Task: estimate the r2SCAN+rVV10 result for an isolated slab with 5 metal-atom layers built from bulk Fm-3m HfO$_2$ in the (111) orientation (with 1 HF taken up on each face per 44 Å² cell) (remark: not checked against measurements; the film left that phase as it relaxed, and what it became depends on the search; sensitive to the arrangement of H; the k-mesh can miss a band edge).
Answer: ionisation energy (mean of both faces) 7.67 eV, EA (average of both surfaces) 2.76 eV and calculated bandgap (counting any surface states) 4.91 eV

Q: What does one-shot HSE06 on r2SCAN+rVV10 orbitals and geometries give for a free-standing Hf$_{0.5}$Zr$_{0.5}$O$_2$ slab (parent phase: monoclinic P21/c, orientation: (001), cation layers: 6) (Hf and Zr in alternate planes, 2×1 cell, bare, doped with 1 N for O and 1 F for O per 53 Å² cell, dopants in the middle layers) (remark: not checked against measurements; the k-mesh can miss a band edge)?
A: The ionization energy of the face with the higher pre-doping vacuum level is 8.69 eV, the ionization energy of the face with the lower pre-doping vacuum level is 7.79 eV, the electron affinity at the face with the higher vacuum level before doping is 3.67 eV, the electron affinity on the side that had the lower vacuum level in the undoped film is 2.77 eV and the calculated bandgap (counting any surface states) is 5.02 eV.